First-principles data

| Compound | Space group | Case | Theory | Remark | Surface energy γ [J m-2] |
|---|---|---|---|---|---|
| lanthanum orthovanadate | I41/a | (001)-oriented surface, film 8.9 angstroms in thickness | HISS | doubtful: it includes the strain energy of another functional's geometry | 0.70 |
| CaY8 | I4/mmm | (110)-oriented surface, film 22.6 angstroms in thickness | DFT-r2SCAN | - | 1.08 |
| Sc3Sb2S | P-3m1 | (11-20) surface, 5.9 Å film | DFT (LDA) | doubtful: it includes the strain energy of another functional's geometry | 1.28 |
| permanganate of potash | Pnma | (001)-oriented surface, film 11.1 angstroms in thickness | PET-MAD-S 1.6 (machine-learned potential) | - | 0.18 |
| ZrTa2NbN4 | P-6m2 | (11-20)-oriented surface, film 7.5 angstroms in thickness | DFT-PBEsol | - | 2.82 |
| HfNb2C3 | P-3m1 | (10-10) surface, 8.3 Å film | DFT-HSE06 | doubtful: it includes the strain energy of another functional's geometry | 3.78 |
| VRuIrGa | F-43m | (110) surface, 4.2 Å film | BEEF-vdW | doubtful: it includes the strain energy of another functional's geometry | 1.82 |
| Sr4CaO5 | I4/m | (110)-oriented surface, film 22.6 angstroms in thickness | MACE-MPA-0+D3(BJ) (machine-learned potential) | - | 1.20 |
| FeBi2HfO6 | P21/c | (010)-oriented surface, film 9.0 angstroms in thickness | DFT-HSE06 | - | 0.69 |
| PdZn5 | Cmmm | (010)-oriented surface, film 5.8 angstroms in thickness | DFT-HSE06 | doubtful: it includes the strain energy of another functional's geometry | 1.11 |
| Y3Co | Pnma | (100) surface, 6.9 Å film | MACE-MPA-0 (machine-learned potential) | - | 0.90 |
| KNaZnO2 | C2/c | (001)-oriented surface, film 4.4 angstroms in thickness | DFT (LDA) | doubtful: it includes the strain energy of another functional's geometry | 0.58 |